Computed values

Q: What does HSE06 give for AlSi2HS (No. 156)?
A: The calculated VBM–CBM gap is 1.86 eV.

When unstrained MoGe2 (phase not stated) is measured, the band gap is 0 eV (metallic, no gap).
Q: What does OFR2 give for tetragonal MoGe2 (+1.6% uniaxial deformation along [001])?
A: The calculated VBM–CBM gap is 0.00 eV.

Q: What does rev-vdW-DF2 give for CsKRb2Li4Te4 (No. 107) ((001) in-plane biaxial strain of -0.75%)?
A: The calculated VBM–CBM gap is 2.15 eV.

Task: estimate the HSE06+D3(BJ) result for NaNCO (Cmcm).
Answer: calculated VBM–CBM gap 6.22 eV

Q: What does HSE06 give for ScSb3S6 (No. 148)?
A: The calculated VBM–CBM gap is 2.36 eV.

Task: estimate the HISS result for CuPdAs (No. 129) (using the RhPdAs cell parameters).
Answer: calculated VBM–CBM gap 0.00 eV

Q: What does HISS give for Li2CdPbBr6 (R3)?
A: The calculated VBM–CBM gap is 4.35 eV.

Q: What does vdW-DF2 give for NaGeCl3 (No. 161) ((0001) in-plane biaxial strain of +0.75%)?
A: The calculated VBM–CBM gap is 2.90 eV.